Calculated properties

Within DFT (PBE), RhCo2 in P-6m2 (+2% uniaxial deformation along [0001]) is found to have a density of electronic states g(E) within roughly 0.4 eV on either side of the Fermi level of 1.125 states/eV per atom, a spin polarisation in the vicinity of the Fermi level of -33.95 %, a largest atomic spin magnetic moment of 1.947 μB and a stress along the uniaxial loading direction (positive for tension) of 6.583 GPa.
Within DFT (PBE), MnFe3Pd2Pt2 in P4mm is found to have a density of 12.09 g/cm^3, a mean distance to the closest neighbouring atom of 2.689 angstrom, a lattice constant a of 2.756 angstrom, a lattice constant c of 14.92 angstrom and an average of the 12 shortest interatomic distances from the Pt site of 2.718 angstrom.
Within GW (G0W0@PBE), rock-salt KBr in Fm-3m is found to have a theoretical E_gap of 7.2 eV. In the lab, it shows a band gap of 7.5 eV.
Within MACE-MPA-0 (machine-learned potential), SrIn2SbP in P63mc (on the lattice of CaIn2SbP) is found to have a C44 of 23.99 GPa, a VRH Poisson's ratio of 0.325, an isotropic aggregate VP of 3.826 km/s, a polycrystalline transverse sound velocity of 1.947 km/s and a Debye temperature derived from elastic moduli of 211.0 K.
Within rSCAN, NbO2 in Fm-3m (at 6 GPa) is found to have a density of electronic states g(E) within roughly 0.2 eV on either side of the Fermi level of 1.168 states/eV per atom and an average band velocity magnitude at EF of 1.878 10⁵ m/s.
Within vdW-DF-cx, trigonal Se in P3221 (-3.6% biaxial strain in the (10-10) plane, other dimensions held) is found to have an energy relative to the unstrained structure of 23.51 meV atom⁻¹ and an average in-plane stress (σxx + σyy)/2 (tensile > 0) of -4.664 GPa.
Within MACE-MPA-0 (machine-learned potential), Fe2Co3Ni in P3m1 is found to have a compression modulus of 159 GPa.
Within DFT (PBE), CdHfSi2O7 in C2 is found to have an electron effective mass of 0.49 mₑ.